{"compound": "wolframite-type magnesium tungstate", "space_group": "P2/c, monoclinic", "system": "O_i, in the growth that favours it most", "method": "r2SCAN with HSE06 band edges", "formation energy in the +2 charge state with the Fermi level at the valence band maximum [eV]": 0.97, "formation energy in the +1 charge state with the Fermi level at the valence band maximum [eV]": 1.82, "formation energy in the 0 charge state with the Fermi level at the valence band maximum [eV]": 3.29, "formation energy in the -1 charge state with the Fermi level at the valence band maximum [eV]": 7.00, "formation energy in the -2 charge state with the Fermi level at the valence band maximum [eV]": 10.09}
{"compound": "hafnia", "space_group": "P21/c, monoclinic", "system": "Cu diffusing interstitially, monoclinic, 1+ charge state", "method": "hybrid DFT (HSE06)", "migration energy for two-dimensional diffusion in the (1 0 0) plane [eV]": 1.90}
{"compound": "TiNiSi-type LaPdSn(100) surface", "system": "outermost layer La, subsurface Sn", "method": "DFT (r2SCAN)", "work function [eV]": 2.4}
{"compound": "BaPtGa", "space_group": "P213", "system": "(111) surface, ending in 3 Ga over Pt", "method": "DFT (r2SCAN)", "work function [eV]": 3.9}
{"compound": "Ba2GeS4", "space_group": "Pnma, orthorhombic", "system": "Fe_Ge", "method": "hybrid DFT (HSE06)", "remark": "The perfect crystal gains by a distortion that a defect or a carrier set off in another calculation, so it is probably unstable at 0 K, and these numbers are for the undistorted form", "transition level ε(1+/0) measured from the VBM [eV]": 0.29, "transition level ε(1+/0) measured down from the CBM [eV]": 3.08, "transition level ε(0/1-) measured from the VBM [eV]": 0.84, "transition level ε(0/1-) measured down from the CBM [eV]": 2.52, "transition level ε(1-/2-) measured from the VBM [eV]": 2.52, "transition level ε(1-/2-) measured down from the CBM [eV]": 0.84}
{"compound": "BaO7Si2Zn2", "space_group": "Cmcm, orthorhombic", "method": "r2SCAN with HSE06 band edges", "remark": "only lower bounds", "p-type Fermi-level pinning energy relative to the valence band maximum [eV]": 1.35, "n-type doping limit below the CBM [eV]": 0.39}
{"compound": "CoFeO5P(010) surface", "space_group": "Pnma, orthorhombic", "system": "outermost layer a half-occupied layer of Co, subsurface O", "method": "r2SCAN+U", "local moment on the cobalt atoms nearest the surface [Bohr magnetons]": 2.46, "local moment on the iron atoms nearest the surface [Bohr magnetons]": 3.84}
{"compound": "Al0.969B0.031P", "space_group": "F-43m, cubic", "system": "statistically disordered mixed crystal", "method": "DFT (r2SCAN)", "average nearest-neighbor distance d(Al–P) [angstrom]": 2.37, "average nearest-neighbor distance d(B–P) [angstrom]": 2.07}
{"compound": "calcium magnesium nitride", "space_group": "P-3m1, trigonal", "system": "Al_Mg, in the growth that favours it most", "method": "r2SCAN with HSE06 band edges", "formation energy in the +1 charge state with the Fermi level at the valence band maximum [eV]": -1.75, "formation energy in the 0 charge state with the Fermi level at the valence band maximum [eV]": 1.49}
{"compound": "ordered Ga0.5Al0.5P(11-20) surface", "space_group": "R3m, rhombohedral", "system": "outermost layer GaAlP2, subsurface GaAlP2, from the bulk band edges", "method": "DFT (r2SCAN)", "valence band maximum below the vacuum level [eV]": 5.7}
{"compound": "V3O5F", "space_group": "Pmn21", "method": "DFT (r2SCAN)", "volume per atom [Å³/atom]": 10}
{"compound": "NiP4Si3(001) surface", "space_group": "I-42m, tetragonal", "system": "outermost layer a half-occupied layer of NiSi, subsurface 2 P, from the bulk band edges", "method": "DFT (r2SCAN)", "electron affinity (EA) [eV]": 4.2}
{"compound": "YPSe3S", "space_group": "P-1", "method": "r2SCAN+rVV10", "formation energy relative to the convex hull [meV per atom]": 15, "cohesive energy [eV/atom]": 4.22, "D_calc [g/cc]": 4.04}
{"compound": "Sm3Os", "space_group": "Pnma", "system": "(100) surface, ending in 2 Sm over Os", "method": "DFT (r2SCAN)", "work function [eV]": 2.7}
{"compound": "PbSb2O6-type calcium metaantimonate", "system": "Si_Sb", "method": "r2SCAN with HSE06 band edges", "remark": "further charges may be stable", "ZPL energy for electron capture by the 0 charge state [eV]": 2.73, "d_FC (electron capture, initial charge state 0) [eV]": 1.32, "⟨ħω⟩ (e⁻ capture, initial q = 0) [meV]": 65, "lower bound on the Huang–Rhys factor S for electron capture in charge state 0": 20.3, "classical barrier height E_b for radiationless electron capture at defect charge 0 [eV]": 0.38, "PL band maximum ħω_max for radiative capture of a CBM electron in charge state 0 [eV]": 1.41}
{"compound": "zinc telluride", "system": "Co diffusing interstitially, zinc-blende, 1+ charge state, unpaired electrons: 2", "method": "RPA+ on r2SCAN's orbitals", "remark": "The search reached its limit of time before it had tried every likely hop, so a lower path is likelier than usual; this method missed its lab check", "E_m (3D) [eV]": 0.32}
{"compound": "CuOSeY", "space_group": "P4/nmm, tetragonal", "system": "H_i", "method": "hybrid DFT (HSE06)", "transition level ε(1+/1-) measured from the VBM [eV]": 1.13, "transition level ε(1+/1-) measured down from the CBM [eV]": 1.30}
{"compound": "Au3K3Sb2", "space_group": "R-3m, rhombohedral", "system": "Ba_Au", "method": "r2SCAN+rVV10 with HSE06 band edges", "remark": "further charges may be stable", "transition level ε(1+/0) measured from the VBM [eV]": 1.38, "transition level ε(1+/0) measured down from the CBM [eV]": 0.01}
{"compound": "diamond-cubic Ge", "space_group": "Fd-3m", "system": "vacancy of Ge next to interstitial H", "method": "hybrid DFT (HSE06)", "transition level ε(0/1-) measured from the VBM [eV]": 0.16, "transition level ε(0/1-) measured down from the CBM [eV]": 0.58, "transition level ε(1-/2-) measured from the VBM [eV]": 0.39, "transition level ε(1-/2-) measured down from the CBM [eV]": 0.36, "transition level ε(2-/3-) measured from the VBM [eV]": 0.60, "transition level ε(2-/3-) measured down from the CBM [eV]": 0.15}
{"compound": "Cs3LiO16Ti7", "space_group": "P1, triclinic", "system": "vanadium substituting for Li", "method": "r2SCAN with HSE06 band edges", "remark": "further charges may be stable", "unpaired-electron count n_unp at a net charge of +4": 0.00, "unpaired-electron count n_unp at a net charge of +3": 1, "unpaired-electron count n_unp at a net charge of +2": 2, "unpaired-electron count n_unp at a net charge of +1": 3, "unpaired-electron count n_unp at a net charge of 0": 4}
{"compound": "wurtzite GaN", "space_group": "P63mc", "system": "C on N's site next to interstitial Ga", "method": "hybrid DFT (HSE06)", "binding energy (Fermi level in the middle of the gap, positive means attraction) [eV]": 2.22, "binding energy (Fermi level at the conduction band minimum, positive means attraction) [eV]": 1.30, "binding energy (neutral pair from neutral constituents, positive means attraction) [eV]": 3.71}
{"compound": "Nb2O2(Se2O5)(SeO3)2", "space_group": "Pc", "system": "Mo on Nb's site, site 2a at 0 0.0 0", "method": "r2SCAN with HSE06 band edges", "unpaired-electron count n_unp at a net charge of +1": 0.00, "unpaired-electron count n_unp at a net charge of 0": 1, "unpaired-electron count n_unp at a net charge of -1": 2, "unpaired-electron count n_unp at a net charge of -2": 3}
{"compound": "Ba5O9Pt2", "space_group": "P321, trigonal", "system": "Vac_O, site 6g at 0.18 0.49 0.47", "method": "r2SCAN with HSE06 band edges", "remark": "further charges may be stable", "unpaired-electron count n_unp at a net charge of +1": 1, "unpaired-electron count n_unp at a net charge of 0": 0.00}
{"compound": "germania", "system": "B diffusing interstitially, α-quartz, 1+ charge state", "method": "RPA+ on HSE06's orbitals", "remark": "this method missed its lab check", "E_m (3D) [eV]": 2.96}
{"compound": "Cu2MgSiTeSe3", "space_group": "Cm", "system": "N on Te's site, in the growth that favours it most", "method": "r2SCAN with HSE06 band edges", "formation energy (E_F = E_g/2) [eV]": 2.38}
{"compound": "ordered Mg0.8Cd0.2S", "space_group": "I-4m2, tetragonal", "system": "S_Cd", "method": "r2SCAN with HSE06 band edges", "PL band width W(300 K) for hole capture by the -1 state [eV]": 0.56}
{"compound": "Sb16Te3(10-14) surface", "space_group": "R-3m, rhombohedral", "system": "outermost layer Sb, subsurface Sb, Sb, Te and Sb", "method": "r2SCAN+rVV10", "work function [eV]": 4.4}
{"compound": "GaTe0.636Se0.364", "space_group": "P63/mmc", "system": "random alloy", "method": "r2SCAN+rVV10", "energy of mixing [meV per atom]": 13.2, "symmetric Margules parameter W [eV per shared site]": 0.114, "D_calc [g/cc]": 5.24, "V/V_Vegard − 1 [%]": 0.9}
{"compound": "tungsten disulfide", "space_group": "P63/mmc, hexagonal", "system": "Al diffusing interstitially, bulk 2H, 1+ charge state", "method": "DFT (r2SCAN)", "remark": "r2SCAN's barrier changed by -0.12 eV from the smaller supercell to the larger, so it may not be converged in the cell's size", "migration energy for two-dimensional diffusion in the (0 0 1) plane [eV]": 1.41}
{"compound": "silicon carbide", "system": "Si-vacancy-assisted migration of Si-site As, 4H, 2- charge state, unpaired electrons: 1", "method": "RPA+ on r2SCAN's orbitals", "remark": "The program warned of lost_moment; this method missed its lab check", "barrier height for (0 0 1) in-plane migration [eV]": 2.85}
{"compound": "InNbO6Sr2", "space_group": "P21/c, monoclinic", "system": "Dy_Sr", "method": "r2SCAN with HSE06 band edges", "remark": "further charges may be stable", "zero-phonon line for hole capture in charge state 0 [eV]": 4.32, "E_rel (h⁺ capture at q = 0) [eV]": 0.91, "mean phonon energy E_ph for capture of a hole by the 0 charge state [meV]": 77, "lower-bound estimate of the Huang–Rhys parameter S for hole trapping in charge state 0": 11.9, "ΔE_b (classical, nonradiative hole capture, q = 0) [eV]": 3.19, "emission peak energy for radiative hole capture in charge state 0 [eV]": 3.41}
{"compound": "manganese tetraphosphide", "space_group": "Cc, monoclinic", "system": "Ge_P, site 4a at 0.03 0.42 0.76, in the growth that favours it most", "method": "r2SCAN with HSE06 band edges", "remark": "further charges may be stable", "formation energy (E_F = E_g/2) [eV]": 0.68}